Calculated properties

compound	space group	system	theory	work function [eV]
Zr$_{5}$Sb$_{3}$	Pnma	(001) surface, outermost layer half a plane of Sb, subsurface Sb	r2SCAN meta-GGA	4.07
Mn$_{3}$Co	Immm	(001) surface, outermost layer 2 Mn, subsurface MnCo	r2SCAN meta-GGA	4.59
Mg$_{8}$Ga	I4/mmm	(100) surface, outermost layer half a plane of Mg$_{2}$Ga, subsurface 2 Mg	r2SCAN meta-GGA	3.70
Si$_{7}$C	P-43m	(210) surface, outermost layer half a plane of Si, subsurface Si and SiC	r2SCAN meta-GGA	4.64
CoRh$_{4}$Ga$_{3}$	Pmmm	(001) surface, outermost layer Rh, subsurface Ga	r2SCAN meta-GGA	4.77
VRuAs	F-43m	(311) surface, outermost layer Ru, subsurface As	r2SCAN meta-GGA	3.92
Pd$_{4}$Ge	Cmmm	(001) surface, outermost layer 2 Pd, subsurface Pd$_{2}$Ge	r2SCAN meta-GGA	4.46
Rb$_{2}$SbBr$_{6}$	Fm-3m	(111) surface, outermost layer RbBr$_{3}$, subsurface Sb	r2SCAN+rVV10	5.44
W$_{2}$NiP$_{3}$	C2/m	(100) surface, outermost layer P, subsurface W$_{2}$P	r2SCAN meta-GGA	4.69
Sr$_{2}$Ir$_{3}$CuGa$_{4}$	P-4m2	(112) surface, outermost layer IrGa, subsurface Sr$_{2}$IrCuGa$_{2}$	r2SCAN meta-GGA	3.67
Zr$_{5}$In$_{2}$C$_{3}$	R-3m	(0001) surface, outermost layer In, subsurface Zr and C	r2SCAN meta-GGA	4.27
BaNbRhAs$_{2}$	I-4m2	(103) surface, outermost layer Nb, subsurface As	r2SCAN meta-GGA	3.27